Computed values

Formula & Symmetry & Method & Result \\
\hline
In4As3P & Pmm2 & r²SCAN+rVV10 & C44 40.1 GPa; C55 40.1 GPa; C66 19.2 GPa \\
NiCu4Zn5 & P4/mmm & DFT-r2SCAN & C11 156 GPa; C12 128 GPa; C13 140 GPa; C33 140 GPa; C44 105 GPa; C66 89.6 GPa \\
MgRh2In2 & Imma & DFT-r2SCAN & C11 197 GPa; C12 64.7 GPa; C13 49.6 GPa; C22 227 GPa; C23 52.5 GPa; C33 161 GPa \\
InTi₄Ge₇ & I4̄m2 & DFT-r2SCAN & C11 227 GPa; C12 90.9 GPa; C13 54.9 GPa; C33 186 GPa; C44 69.0 GPa; C66 103 GPa \\